* gaseous WF3, name: tungsten trifluoride: binary-encounter-Bethe (BEB) theory on G0W0 levels//ωB97X-D3(BJ) (remark: not checked against measurements; a ground state's spin is unsure) total electron-impact ionization cross section at 70 eV 8.22 Å², total electron-impact ionization cross section at 100 eV 8.54 Å², total electron-impact ionization cross section at 200 eV 7.56 Å², total electron-impact ionization cross section at 500 eV 4.88 Å², total electron-impact ionization cross section at 1000 eV 3.08 Å²
* a Ge dangling bond (backed by two Si and one Ge) near the interface of SiO2 on relaxed Si0.75Ge0.25(001), 0.9 Å into the Si0.75Ge0.25 from interface 1, total charge 0, reaction: Ge• + HF → Ge-F + H: HSE06 hybrid DFT (remark: one path at one site in one model; not checked against measurements) reaction energy from separated reactants to separated products 1.10 eV
* a parallel bilayer of GaS in AbbA BccB stacking, at -4% biaxial strain, sites lettered from the bottom, anions in capitals: optB86b-vdW (remark: not checked against measurements) interlayer spacing between the facing atomic planes 3.176 Å, electrostatic potential step (vacuum above minus below) -16.8 mV, interlayer shear mode of rigid layers 14.9 cm-1, interlayer breathing mode of rigid layers 29.8 cm-1, mean electrostatic potential at the upper layer's atoms minus the lower's -16.4 mV
* wurtzite gallium nitride (P63mc, hexagonal), Pb(Ga), q = -1, defect density 1×10²⁰ cm⁻³, without phonon-carrier scattering, orientational average: PBEsol (partly with r2SCAN force constants) + T-matrix and Boltzmann transport (remark: the same calculation in r2SCAN missed its lab check on dopants that give free carriers; the defect's scattering is probably a little low) lattice thermal conductivity at 300 K (with only the defect's force-constant change) 96.1 W/(m K)
* amorphous indium gallium zinc oxide with an atomic ratio of In:Ga:Zn = 1:4:1, O atom (neighbours Ga at 1.87 Å (which has 4 O), Ga at 1.92 Å (4 O), Ga at 1.93 Å (3 O); 2.7 Å from the defect) at an O vacancy holding one H (charge 0; as H on metal; the missing O was bonded to 1 In and 2 Ga; nearest metals Ga at 1.7 Å, In at 2.2 Å, Ga at 2.9 Å, Ga at 3.2 Å and Ga at 3.6 Å): r2SCAN meta-GGA (remark: a learned potential made the glass; it may ionize in a larger cell; this form is never the stable one in HSE06) net s spin on the atom (in its PAW sphere) 0.016 electrons, net p spin on the atom (in its PAW sphere) 0.067 electrons
* amorphous ternary oxide containing indium and gallium in a mole ratio of 2 to 1, Ga atom (bonded to 5 O; 3.14 Å from the defect) at interstitial H (charge -1; as H on metal; nearest metals Ga at 1.7 Å, In at 2.2 Å, In at 2.8 Å, Ga at 2.9 Å and Ga at 3.1 Å): HSE06 on r2SCAN geometries (remark: such values missed their lab check; a learned potential made the glass; the structure isn't a minimum in HSE06; usually not the lowest form at this charge; the sign means little, as η is near 1) quadrupole coupling C_Q of ⁷¹Ga -10.7 MHz
* an O vacancy in amorphous In2O3 (in cells of 150 atoms), Fermi level at the conduction band minimum, against ½O2: HSE06 hybrid DFT (remark: a learned potential made the glass; not checked against measurements) standard deviation over sites of the formation energy (charge +2) 0.44 eV
* Zn substituting for Al near the a-Al2O3/a-In3GaZn2O8 interface, 5.2 Å from interface 1 in a-Al2O3, coordinated by 5 O: HSE06 hybrid DFT (remark: one site in one model; shallow levels aren't counted) stable charge with the Fermi level at the VBM of amorphous In3GaZn2O8 0.00 e, stable charge with the Fermi level at the CBM of amorphous In3GaZn2O8 -1 e
* V_O defect in a stack of a-SiO2 sandwiched between TiN(001) electrodes, with added O at an areal density of 1.7 nm⁻², site in the amorphous SiO2 film with 2 Si bonds, 6.2 Å from the electrode's outermost plane at interface 2, 8.6×10¹³ cm⁻²: r2SCAN meta-GGA (remark: one site in one model) charge state at the electrode's Fermi level 0.00 e, number of Bader electrons that the electrode gains from the defect -0.01, shortest distance across the vacancy, Si-Si 2.45 Å
* a-As2Se3, one N2 molecule: rev-vdW-DF2 on r2SCAN+rVV10 geometries (remark: not checked against measurements; a learned potential made the glass; in some cells one of the path's saddles is unconfirmed, so the barrier may be too low, or a lower path may be missing, or the top is approximate, as no saddle converged, or what the saddle joins is unconfirmed, or the barrier is only a lower bound for its path) barrier to permeation (highest point of the easiest path through the glass, relative to the free gas, median over 5 cells) 0.73 eV, barrier to diffusion (highest point of the easiest path through the glass, relative to the lowest site, median over 5 cells) 0.80 eV
* amorphous SiO2 with 1.4 free OH per nm², etch step (*O)2Si(OH)2 + H2O(g) → (*O)Si(OH)3 + *OH (H2O breaking the Si-O back bond, with a neighbouring group of the surface as the proton's relay; once the site has reacted with 1 H2O), at the Si that starts bonded to O at 1.61, O at 1.63, O at 1.63 and O at 1.64 Å, whose 1.63 Å bond breaks, 1.45 nm² cell: HSE06-D3(BJ)//r2SCAN+rVV10 (remark: not checked against measurements; one patch of a glass that a learned potential made; one site of one small amorphous model; the surface is metastable, as it has a lower form) adsorption energy before reaction (negative if bound) -0.66 eV, reaction energy (from the separated reactants to the product, at the best site found) -0.67 eV
* hydroxylated α-Al2O3(0001), with 15.3 bridging OH per nm², band of the bend of CH bonded to two C (the 5th highest in wavenumber of 9 such; 2 modes per cell) at the reacting site after the step O-H* + SiPh(OMe)3 → O-SiPh(OMe)2* + MeOH, 1.4 nm² cell: r2SCAN+rVV10 (remark: not checked against measurements; the product may have lower forms) infrared intensity (per cell, field normal to the surface) 0.4 km/mol
* polar orthorhombic hafnium oxide (Pca21, orthorhombic), (Al(Hf)–H(i)) defect complex, charge -1, spin 1/2, about C1 symmetry, nucleus: Hf with 7 O at 2.05 to 2.23 Å, 3.44 Å from the atom with the most spin: HSE06 hybrid DFT (remark: this charge is never the stable one; the electron may be partly the host's own) net spin on the atom (in its Voronoi cell) 0.018 electrons, net s spin on the atom (in its PAW sphere) 0.001 electrons, net d spin on the atom (in its PAW sphere) 0.017 electrons
* gas-phase dissociation Ti(NMe2)2(OH)⁺ → Ti(NMe2)(OH) + NMe2⁺ (rearranged): ωB97M-V//ωB97X-D3(BJ) (remark: not checked against measurements) dissociation energy at 0 K 3.11 eV
* F on O's site in amorphous InGaZnO4 of low density (5.53 g/cm³), at an O site originally bonded to Ga at 1.86 Å, Zn at 1.94 Å, In at 2.32 Å, In at 2.40 Å: HISS (remark: a learned potential made the glass; not checked against measurements; one site in one model) Fermi level, counted upwards from the conduction band minimum, at which the ion takes two electrons and parts into a neutral O vacancy and a distant ion (charge +1) 0.24 eV
* antipolar orthorhombic (Pbca) HfO2 with Sc on 3.12% of the cation sites and H on 1.56% of the anion sites, stress-free, one quasi-random Hf31ScO63H cell: r2SCAN meta-GGA (remark: not checked against measurements) energy relative to the polar Pca21 phase -14.6 meV per formula unit
* bare (0001) β-Si3N4, F atom (bonded to Si of the surface; F-surface Si 1.58 Å) of reacted SF6 (split into F2S (on N) and 4 × F (on Si)), areal coverage of 0.67 per square nanometer: r2SCAN ΔSCF on r2SCAN+rVV10 geometries (remark: not checked against measurements; the surface is metastable, as it has a lower form; other products may be lower) core-level F 1s binding-energy shift (relative to F bonded to S in gaseous SF6) -3.62 eV, initial-state part of the F 1s shift (relative to F bonded to S in gaseous SF6) -2.20 eV, final-state (screening) part of the F 1s shift (relative to F bonded to S in gaseous SF6) -1.42 eV
* amorphous ternary oxide containing gallium and zinc in a mole ratio of 1 to 1, H atom (of a hydroxyl; nearest O at 0.968 and 2.36 Å; its O has Ga at 1.83 Å (which has 4 O), Ga at 2.04 Å (5 O)) at an O vacancy holding two H (charge +2; as one H on metal and a hydroxyl; the missing O was bonded to 2 Ga and 1 Zn; nearest metals Ga at 1.7 Å, Ga at 1.9 Å, Zn at 2.3 Å, Zn at 2.7 Å and Ga at 3.4 Å): r2SCAN meta-GGA (remark: such values missed their lab check, which had only other elements; a learned potential made the glass) quadrupole coupling C_Q of ²H 0.289 MHz, field-gradient asymmetry η 0.08
* dissociation of Mo(NH2)(PF3)* into Mo(PF3)* and NH2* on Mo/N-terminated β-Mo2N(001): RPBE//rev-vdW-DF2 (remark: only an estimate, as no saddle converged; the top lies below the separated reactants or products) activation barrier from the adsorbed reactant 0.39 eV
* chlorinated rutile TiO2(110), with 2.6 terminal Cl and 2.6 bridging Cl per nm², surface Ti atom (bonded to 5 O, and to S of the adsorbate; 2.6 Å below the adsorbate-free surface's top heavy atom) beside intact adsorbed EtSH, areal coverage of 0.87 per square nanometer: r2SCAN on r2SCAN+rVV10 geometries Bader charge of Ti (ground state) 2.28 e
* triniobium aluminide (Nb3Al) (Pm-3n, cubic): PBEsol + non-self-consistent spin-orbit coupling on rescaled r2SCAN geometries (remark: not checked against measurements) bulk ballistic conductance per area at 300 K (along [1-21]) 0.942 ×10¹⁵ S/m²
* AlH3I on the Al/Cu-terminated (101) facet of the θ phase of CuAl2: optB88-vdW//rev-vdW-DF2 (remark: the same calculation in rev-vdW-DF2 missed its lab check) formation energy (against Al(s), HI(g) and H2(g)) -1.77 eV
* 4H-SiC (P63mc), B on C's site next to P on C's site, 4H polytype, charge +1, spin 1/2, on the quasi-cubic site of C and the quasi-cubic site of C, about C1 symmetry, nucleus: Si with 3 C at 1.88 to 1.89 Å and 1 B at 1.94 Å, 1.94 Å from the atom with the most spin, mean of 2 alike: PBEsol on HSE06 geometries (remark: the isotropic part lacks core polarization) isotropic ²⁹Si hyperfine coupling a 10.9 MHz, axial ²⁹Si hyperfine coupling b (A∥ = a + 2b) 0.31 MHz
* amorphous In-Ga oxide (In:Ga = 1:2), In atom (bonded to 6 O; 3.04 Å from the defect) at an O vacancy with one H 2.7 Å away (charge -1; as H on metal; the missing O was bonded to 1 In and 2 Ga; the metals nearest to the vacant site are Ga at 0.8 Å, In at 2.3 Å, Ga at 2.8 Å, Ga at 3.2 Å and Ga at 3.5 Å): r2SCAN meta-GGA (remark: such values missed their lab check, which had only other elements; a learned potential made the glass; metals trap two of the electrons, and in HSE06 such forms are almost never as stable as charge +1; the sign means little, as η is near 1) quadrupole coupling C_Q of ¹¹⁵In -287 MHz, field-gradient asymmetry η 0.90